Simulation summary

Compound & Space group & Case & Functional & Calculated band gap [eV] & measured \\
\hline
TaO2Br & P4/mmm & - & HSE06@PBE & 3.04 & - \\
hemimorphite (H$_{2}$Zn$_{2}$SiO$_{5}$) & - & - & HSE06@PBE & 5.25 & - \\
copper dialuminide & Fm$\bar{3}$m & same cell size and shape as PtAl$_{2}$ & PW91 & 0.00 & unstrained CuAl2 (CuAl2 type, I4/mcm): band gap 0 eV (a metal, no gap) \\
dicopper antimonide & P4/nmm & [110] axis strained uniaxially by -1% & DFT (PBEsol) & 0.00 & unstrained Cu2Sb (P4/nmm): band gap 0 eV (a metal, no gap) \\
Hf3ZrO8 & Amm2 & -0.8% uniaxial strain along [100] & optB88-vdW & 4.38 & - \\
zincblende scandium nitride & F$\bar{4}$3m & pressurized to 4.5 GPa & DFT (PBE) & 2.43 & ScN (Fm-3m) at ambient pressure: band gap 0.9 eV \\
Cd1 Mg1 & Pm$\bar{3}$m & - & DFT-LDA & 0.00 & - \\
Ir3 Pb1 & Pm$\bar{3}$m & - & AM05 & 0.00 & - \\
Cd1 P1 Se3 & - & 2D form, under an in-plane biaxial strain of +2% & HSE06@PBE & 2.14 & - \\
C1 Cr1 N2 W2 & Amm2 & [100] axis strained by +1%, remaining dimensions unchanged & DFT (PBEsol) & 0.00 & - \\
I2 Mo1 P2 W1 & P$\bar{6}$m2 & - & r2SCAN meta-GGA & 0.00 & - \\
Ge1 Si1 & Pnma & [010] axis strained uniaxially by +2% & mBJ & 0.77 & Si0.5Ge0.5 (alloy, amorphous): optical gap 1.45 eV (film, hydrogenated a-Si,Ge:H, about 50 at.% Ge, glow discharge, Tauc plot) \\
Al1 Ga1 Sb2 & R3m & shear strain of +1.12% between the [1$\bar{1}$00] and [11$\bar{2}$0] directions & PBE0@PBE & 1.47 & - \\
C8 Si7 Sn1 & Pm & shear strain of +1.5% between the [010] and [100] directions & HSE06@PBE & 2.41 & - \\
Ba1 Hf2 O6 Sr1 & P4/mmm & - & DFT (PBE) & 3.63 & - \\
boron phosphate & P1 & -3% biaxial strain in (001), no Poisson relaxation & HSE06@PBE & 7.78 & - \\
LaSi2NbO8 & I-4m2 & +2.25% biaxial strain in the (001) plane, other dimensions held & PBE0@PBE & 4.88 & - \\
SbB5N6 & P3m1 & - & PBE+D3(BJ) & 0.00 & - \\
Mg1 Pb1 S1 Se1 & P4/mmm & - & HSE06 hybrid DFT & 0.00 & - \\
C1 N2 Nb1 Zr2 & Cm & ordered, space group Cm, 67% unlike pairs & r2SCAN meta-GGA & 0.00 & - \\
Ag2 Au1 Cu2 In7 & P2 & -1% isotropic strain within the (001) plane & WC & 0.00 & - \\
Al1 Bi1 O4 & P3$_{2}$21 & - & PBE0@PBE & 3.55 & - \\
B4 Hf3 Ti1 & Cmmm & - & DFT (PBE) & 0.00 & - \\
cubic lanthanum aluminate & - & [001] axis strained uniaxially by -3% & HSE06@PBE & 4.81 & unstrained LaAlO3 (perovskite): band gap 5.6 eV (d-state bandgap) \\
C1 N3 V4 & P3m1 & pressurized to 1.5 GPa & DFT (PBE) & 0.00 & - \\
silica & I4$_{1}$/amd & [100] axis strained uniaxially by -0.8% & DFT (PBE) & 5.82 & unstrained SiO2 (amorphous, fused silica): band gap 8.9 eV \\
S2 Se2 Sn1 Zr1 & - & 2D form & HSE03 & 0.17 & - \\
YCl3 & R-3 & at 1 GPa & rev-vdW-DF2 & 4.36 & - \\
cadmium diphosphide & P4$_{3}$2$_{1}$2 & same cell size and shape as ZnP$_{2}$ & DFT (PBEsol) & 1.21 & unstrained CdP2 (phase not stated): band gap 2.02 eV \\
ScAl3N4 & P-43m & - & r2SCAN meta-GGA & 3.77 & - \\
Au1 Sn3 & Pm$\bar{3}$m & - & LDA (VWN) & 0.00 & - \\
Al4 La3 O12 Y1 & Im$\bar{3}$m & pressurized to 3 GPa & DFT (PBE) & 3.39 & - \\